DFT results

Within r2SCAN+rVV10, a freestanding sheet of ScSbTe₃ (bilayer, one layer rotated by 180°, Te over deeper-lying Te) (remark: doubtful) is found to have an electron affinity of 3.49 eV. Within r2SCAN+rVV10, a freestanding sheet of MoTe₂ is found to have an electron affinity of 3.91 eV. Within DFT-LDA, a freestanding sheet of SnS₂ (bilayer, parallel stacking, S over S) is found to have an electron affinity of 5.56 eV. Within r2SCAN+rVV10, a freestanding sheet of Bi₂Te₂S (bilayer, parallel stacking, Te over Te) is found to have an electron affinity of 4.51 eV. A sheet of MoSSe (two layers, turned 180°, S over a hollow) was studied in HSEsol (remark: doubtful), where its electron affinity equals 3.53 eV. A freestanding sheet of WSSe (bilayer, parallel stacking, S over W) was studied in DFT-LDA (remark: doubtful), where its electron affinity equals 3.56 eV. A freestanding sheet of MoSeTe (2L, θ = 0°, Te-over-hollow registry) was studied in revPBE (remark: doubtful), where its electron affinity equals 4.64 eV. A freestanding sheet of PtO₂ was studied in PBE+D3(BJ), where its electron affinity equals 5.30 eV. A freestanding sheet of InSe (2L, θ = 180°, Se atop In) was studied in PBE+D3, where its electron affinity equals 4.57 eV. A freestanding sheet of BiSbSe₂Te (bilayer, parallel stacking, Se over Te) was studied in r2SCAN+D3(BJ), where its electron affinity equals 4.70 eV. A sheet of BiSbSTe2 (two layers, turned 180°, Te over Te) was studied in DFT-LDA (remark: doubtful), where its electron affinity equals 5.80 eV. A freestanding sheet of WSTe (bilayer, parallel stacking, S over W) was studied in r2SCAN+D3(BJ) (remark: doubtful), where its electron affinity equals 3.08 eV. Within rev-vdW-DF2, a freestanding sheet of BP (2L, θ = 0°, B-over-hollow registry) (remark: doubtful) is found to have an electron affinity of 4.43 eV. Within r2SCAN+SOC, a freestanding sheet of ScGe₂SbS₅ (remark: doubtful) is found to have an electron affinity of 5.73 eV. Within PW91, a freestanding sheet of SnBiSbTe₄ (2L, θ = 0°, Te aligned over a deeper Te atom) (remark: doubtful) is found to have an electron affinity of 4.16 eV. Within r2SCAN+D3(BJ)-ATM, a sheet of InGaSTe (two layers, turned 180°, S over a hollow) (remark: doubtful) is found to have an electron affinity of 3.51 eV. A sheet of BiAsSe2Te was studied in r²SCAN (remark: doubtful), where its electron affinity equals 4.85 eV. Within HSE, a freestanding sheet of CdBr₂ (2L, θ = 0°, Br aligned over a deeper Br atom) is found to have an electron affinity of 3.78 eV. Within r2SCAN+D4, a freestanding sheet of InGaS₂ (remark: doubtful) is found to have an electron affinity of 4.04 eV. A freestanding sheet of Ga₂SeS (bilayer, parallel stacking, Se over S) was studied in optB88-vdW (remark: doubtful), where its electron affinity equals 4.60 eV. Within PBE+D3(BJ), a freestanding sheet of MnBi₂Te₄ (bilayer, parallel stacking, Te over Bi) is found to have an electron affinity of 4.07 eV. Within vdW-DF-cx, a freestanding sheet of InGaTe₂ (bilayer, parallel stacking, Te over Te) (remark: doubtful) is found to have an electron affinity of 3.85 eV. Within PBEsol+D3(BJ), a freestanding sheet of Bi₂S₃ (2L, θ = 0°, S aligned over a deeper S atom) is found to have an electron affinity of 5.21 eV. Within HSE, a freestanding sheet of Bi₂Se₃ is found to have an electron affinity of 4.86 eV. A freestanding sheet of InTe (2L, θ = 180°, Te atop In) was studied in RPBE+D3(BJ), where its electron affinity equals 3.98 eV. Within HSE06@PBE, a freestanding sheet of InGaSSe (bilayer, parallel stacking, Se over S) (remark: doubtful) is found to have an electron affinity of 4.40 eV. A freestanding sheet of CaCl₂ (2L, θ = 0°, Cl aligned over a deeper Cl atom) was studied in r2SCAN+D3(BJ), where its electron affinity equals 2.34 eV. Within PBE+D2, a sheet of MoSe2 is found to have an electron affinity of 3.90 eV. Within PBE+D3(BJ), a sheet of ZrS2 (two layers, turned 180°, S over S) is found to have an electron affinity of 5.43 eV. A freestanding sheet of GaSe was studied in DFT-LDA, where its electron affinity equals 3.92 eV. A freestanding sheet of PtSSe (bilayer, parallel stacking, Se over Pt) was studied in GGA-PBE (remark: doubtful), where its electron affinity equals 5.34 eV. Within r2SCAN+D3(BJ), a freestanding sheet of Al₂SeS (bilayer, parallel stacking, Se over S) is found to have an electron affinity of 3.96 eV.